Calculated properties

PET-OMat-S (machine-learned potential) gives WS3 (No. 221) (uniaxially strained by +1% along [111], zero transverse strain) a strain energy of 0.961 meV atom⁻¹ and a uniaxial stress (+ tensile, − compressive) of 1.214 GPa.
SevenNet-0+D3(BJ) (machine-learned potential) predicts that ordered Cd0.375Zn0.625S0.75Te0.25 (No. 156) (+1.6% (0001) biaxial strain, out-of-plane dimension fixed) has a strain energy of 4.980 meV atom⁻¹ and an average in-plane normal stress (+ tensile, − compressive) of 2.015 GPa.
SevenNet-l3i5 (machine-learned potential) gives PdAl2 (No. 225) (biaxially strained by -1% in the (110) plane) a strain energy of 0.897 meV atom⁻¹ and an average in-plane normal stress (+ tensile, − compressive) of -0.900 GPa.
CHGNet 0.3.0 (machine-learned potential) gives La2Pd4Pt2Al (No. 12) (ε_[001] = +2.4%, uniaxial) a strain energy of 2.540 meV atom⁻¹ and a uniaxial stress (+ tensile, − compressive) of 1.809 GPa.
PET-OMat-S (machine-learned potential) gives Co2WSi3 (No. 115) (biaxially strained by +1.6% in the (001) plane) a strain energy of 6.369 meV atom⁻¹ and an average in-plane normal stress (+ tensile, − compressive) of 4.668 GPa.
DFT (PBEsol) gives Au2Ag2Ga (No. 127) (ε_[110] = -2%, uniaxial) (remark: doubtful) a strain energy of 2.577 meV atom⁻¹.
DFT (PBEsol) gives AgGaTe2 (No. 122) (biaxially strained by +0.5% in the (001) plane) a strain energy of 0.204 meV atom⁻¹ and an average in-plane normal stress (+ tensile, − compressive) of 0.258 GPa.
PET-MAD-S 1.6 (machine-learned potential) gives TiWAlC (No. 187) (ε_[1-100] = -1%, uniaxial) a strain energy of 1.218 meV atom⁻¹ and a uniaxial stress (+ tensile, − compressive) of -2.877 GPa.
GFN1-xTB (tight binding) gives GaAl2P3 (No. 156) (ε_[0001] = +0.8%, uniaxial) a strain energy of 0.471 meV atom⁻¹ and a uniaxial stress (+ tensile, − compressive) of 0.903 GPa.
PET-OMat-S (machine-learned potential) gives V4CrMn (No. 123) (biaxially strained by +2.4% in the (100) plane) a strain energy of 15.91 meV atom⁻¹ and an average in-plane normal stress (+ tensile, − compressive) of 8.302 GPa.
rev-vdW-DF2 gives BiSb3S2Se2Te2 (No. 6) (ε_[100] = -1.2%, uniaxial) a strain energy of 0.744 meV atom⁻¹ and a uniaxial stress (+ tensile, − compressive) of -0.669 GPa.
PET-MAD-S 1.6+D3(BJ) (machine-learned potential) gives Cd6S2SeTe3 (No. 156) (biaxially strained by -1.6% in the (10-10) plane) a strain energy of 3.050 meV atom⁻¹ and an average in-plane normal stress (+ tensile, − compressive) of -1.008 GPa.
GFN1-xTB (tight binding) predicts that CuAg7 (No. 225) (biaxially strained by -1% in the (100) plane) has a strain energy of 1.255 meV atom⁻¹ and an average in-plane normal stress (+ tensile, − compressive) of -1.152 GPa.
DFT (PBEsol) gives Fr2AsOF5 (No. 107) (ε_[110] = -1.6%, uniaxial) a strain energy of 0.401 meV atom⁻¹ and a uniaxial stress (+ tensile, − compressive) of -0.284 GPa.
DFT (PBEsol) predicts that α-PbO2 (No. 60) (ε_[100] = -1.6%, uniaxial) has a strain energy of 0.868 meV atom⁻¹ and a uniaxial stress (+ tensile, − compressive) of -1.231 GPa.
r2SCAN+D3(BJ) predicts that ordered In0.625Ga0.375Se (No. 156) (ε_[11-20] = -1%, uniaxial) has a strain energy of 0.654 meV atom⁻¹ and a uniaxial stress (+ tensile, − compressive) of -0.731 GPa.
PET-OMAD-S (machine-learned potential) gives Nb2GaC MAX phase (ε_[0001] = -0.5%, uniaxial) a strain energy of 0.226 meV atom⁻¹ and a uniaxial stress (+ tensile, − compressive) of -0.977 GPa.
DFT (r2SCAN) predicts that ordered Ge0.5Si0.5O2 (No. 109) (+3% (001) biaxial strain, out-of-plane dimension fixed) has a strain energy of 23.81 meV atom⁻¹ and an average in-plane normal stress (+ tensile, − compressive) of 13.40 GPa.
PET-OMat-S (machine-learned potential) predicts that Ti3Mo5 (P4/mmm) (+1.2% biaxial strain in the (110) plane) has a strain energy of 2.392 meV atom⁻¹ and an average in-plane normal stress (+ tensile, − compressive) of 2.052 GPa.
Stillinger-Weber (force field) predicts that wurtzite CdS (P63mc) (+1% uniaxial strain along [1-100], other dimensions held) has a strain energy of 0.909 meV atom⁻¹ and a uniaxial stress (+ tensile, − compressive) of 1.166 GPa.
DFT (r2SCAN) gives Sr2Sc2O5 (No. 123) (ε_[100] = -3%, uniaxial) a strain energy of 0.906 meV atom⁻¹ and a uniaxial stress (+ tensile, − compressive) of -0.720 GPa.
MACE-MPA-0 (machine-learned potential) gives RhPt8 (No. 139) (ε_[001] = +1.5%, uniaxial) a strain energy of 1.239 meV atom⁻¹ and a uniaxial stress (+ tensile, − compressive) of 1.736 GPa.
PET-OMAD-S (machine-learned potential) gives HfWO5 (No. 12) (ε_[001] = +1%, uniaxial) a strain energy of 0.494 meV atom⁻¹ and a uniaxial stress (+ tensile, − compressive) of 1.194 GPa.
PET-OMat-S (machine-learned potential) gives NiIn5 (No. 140) (biaxially strained by +0.75% in the (001) plane) a strain energy of 0.482 meV atom⁻¹ and an average in-plane normal stress (+ tensile, − compressive) of 0.422 GPa.